Simulation summary

hexagonal lanthanum sesquioxide [P-3m1, #164], V(La), charge 0, spin 1/2, about C1 symmetry, nucleus: La with 7 O at 2.28 to 2.81 Å, 4.03 Å from the atom with the most spin; PBEsol on HSE06 geometries (remark: a lower, rearranged state exists; the state is in doubt); net spin on the atom (in its Voronoi cell): -0.001 electrons
zinc-blende SiGe [F-43m], P on Si's site next to interstitial H, an ordered alloy, charge +1, spin 1/2, about C3v symmetry, nucleus: Si with 4 Ge at 2.38 to 2.40 Å, 6.57 Å from the atom with the most spin, mean of 3 alike; HSE (remark: this charge is never the stable one); net spin on the atom (in its Voronoi cell): 0.008 electrons; net s spin on the atom (in its PAW sphere): 0.001 electrons; net d spin on the atom (in its PAW sphere): 0.001 electrons
diamond cubic elemental silicon, V(Si)–Te(Si) complex, charge -1, spin 1/2, about Cs symmetry, nucleus: Si with 4 Si at 2.36 to 2.37 Å, 6.15 Å from the atom with the most spin, mean of 2 alike; HSE; net spin on the atom (in its Voronoi cell): 0.013 electrons; net s spin on the atom (in its PAW sphere): 0.001 electrons; net p spin on the atom (in its PAW sphere): 0.005 electrons; net d spin on the atom (in its PAW sphere): 0.001 electrons
4H-carborundum, V(Si), 4H polytype, charge -2, spin 1, on the quasi-cubic site of Si, about Cs symmetry, nucleus: C with 4 Si at 1.88 to 1.89 Å, 3.13 Å from the atom with the most spin; r2SCAN on HSE06 geometries (remark: not fully relaxed); net spin on the atom (in its Voronoi cell): 0.039 electrons
diamond-cubic Ge [Fd-3m], vacancy of Ge next to a vacancy of Ge, at the measured lattice, charge -3, spin 1/2, about C1 symmetry, nucleus: Ge with 3 Ge at 2.49 to 2.53 Å, 4.29 Å from the atom with the most spin; DD-PBE0 on HSE06 geometries (remark: probably depends on the cell's size; sensitive to the k-mesh); net spin on the atom (in its Voronoi cell): 0.002 electrons
alpha-quartz SiO2 [P3221], C on Si's site next to interstitial O, charge +1, spin 1/2, about C1 symmetry, nucleus: Si with 4 O at 1.61 to 1.62 Å, 2.97 Å from the atom with the most spin; HSE; net spin on the atom (in its Voronoi cell): 0.000 electrons
monoclinic HfO2 [P21/c], Ta on Hf's site, charge -1, spin 1, about C1 symmetry, nucleus: Ta with 7 O at 2.10 to 2.26 Å, part of the defect and with the most spin; HSE; net spin on the atom (in its Voronoi cell): 1.278 electrons; net s spin on the atom (in its PAW sphere): 0.130 electrons; net p spin on the atom (in its PAW sphere): 0.003 electrons; net d spin on the atom (in its PAW sphere): 1.226 electrons; net f spin on the atom (in its PAW sphere): 0.002 electrons
bixbyite diindium trioxide [Ia-3, #206], V(In)–Ga(In) complex, charge 0, spin 1/2, on the In site with 6 O at a mean 2.19 Å and the In site with 6 O at a mean 2.19 Å, about C1 symmetry, nucleus: O with 1 O at 1.31 Å and 2 In at 2.44 to 2.47 Å, 1.31 Å from the atom with the most spin; r2SCAN on HSE06 geometries; net spin on the atom (in its Voronoi cell): 0.452 electrons
hafnium zirconate [Pc, #7], N(O), polar orthorhombic phase, Hf and Zr in alternate (001) planes, charge +2, spin 1/2, on the O site with 2 Hf and 1 Zr at a mean 2.11 Å, about C1 symmetry, nucleus: Hf with 7 O at 2.07 to 2.28 Å, 3.1 Å from the atom with the most spin; r2SCAN on HSE06 geometries; net spin on the atom (in its Voronoi cell): 0.009 electrons
argutite (germanium(IV) oxide), Cu(Ge), charge -1, spin 1, about D2h symmetry, nucleus: Cu with 6 O at 1.94 to 1.96 Å, part of the defect and with the most spin; PBEsol on HSE06 geometries; net spin on the atom (in its Voronoi cell): 0.976 electrons
corundum (aluminum(III) oxide), O(i)–C(Al) complex, charge 0, spin 1/2, about C1 symmetry, nucleus: C with 3 O at 1.20 to 1.35 Å, part of the defect, 2.43 Å from the atom with the most spin; r2SCAN on HSE06 geometries (remark: this charge is never the stable one); net spin on the atom (in its Voronoi cell): 0.061 electrons
InGaZnO4 [P2/m], W on In's site next to a vacancy of In, Ga and Zn ordered in rows, charge +1, spin 1/2, on the In site with 6 O at a mean 2.19 Å and the In site with 6 O at a mean 2.19 Å, about C1 symmetry, nucleus: W with 6 O at 1.80 to 2.17 Å, part of the defect, 5.23 Å from the atom with the most spin; HSE; net spin on the atom (in its Voronoi cell): 0.000 electrons
β-trisilicon tetranitride [P6_3/m, #176], Si(N), charge +2, spin 1/2, on the N site with 3 Si at a mean 1.73 Å, about C1 symmetry, nucleus: Si with 3 N at 1.69 to 1.72 Å and 1 Si at 2.21 Å, 2.21 Å from the atom with the most spin; HSE; net spin on the atom (in its Voronoi cell): 0.028 electrons; net s spin on the atom (in its PAW sphere): 0.002 electrons; net p spin on the atom (in its PAW sphere): 0.009 electrons; net d spin on the atom (in its PAW sphere): 0.005 electrons
ZB indium monophosphide, V(In), charge -1, spin 1, about C2v symmetry, nucleus: P with 4 In at 2.56 to 2.57 Å, 4.09 Å from the atom with the most spin, mean of 4 alike; PBEsol on HSE06 geometries (remark: a lower, rearranged state exists; the ground state is unsure); net spin on the atom (in its Voronoi cell): 0.046 electrons
diamond (carbon), V(C)–O(C) complex, charge -2, spin 1, about Cs symmetry, nucleus: C with 4 C at 1.53 to 1.55 Å, 2.43 Å from the atom with the most spin; r2SCAN on HSE06 geometries; net spin on the atom (in its Voronoi cell): 0.030 electrons
disilicon dinitride oxide [Cmc2_1, #36], V(Si)–O(N) complex, charge 0, spin 1/2, about C1 symmetry, nucleus: Si with 1 O at 1.62 Å and 3 N at 1.70 to 1.89 Å, 3.08 Å from the atom with the most spin; r2SCAN on HSE06 geometries; net spin on the atom (in its Voronoi cell): 0.018 electrons